Formula; Space group; Method; Photon-energy span of the optically clear window above the lowest-lying plasmon mode [eV]; Bandwidth of hyperbolic dispersion [eV]; Metric chroma (C*); CIELAB lightness; a* (redness/greenness); b* (yellowness/blueness)
Ba2YCu2CoO7; Pmmm; r²SCAN; 0.00; 1.19; 14; 49; 14; 2
Zr7N8; #2; r²SCAN; 0.00; 0.00; 44; 68; 22; 38
Nd4SbTe3; #65; r²SCAN+rVV10; 0.00; 0.00; 14; 52; -7; -12
Pm2SCl2; #166; r²SCAN; 1.37; 1.58; 16; 67; 12; -10
B1 ScSe; -; r²SCAN; 0.00; 0.00; 70; 72.8; 6; 70
Sr2Ta5O9; #123; r²SCAN; 0.00; 0.62; 7; 60; 6; -3
Bi5S7; #12; r²SCAN+rVV10; 0.00; 0.00; 7; 71; -1; -7
BaAlGeF; #129; r²SCAN; 0.06; 0.15; 14; 65; 2; -13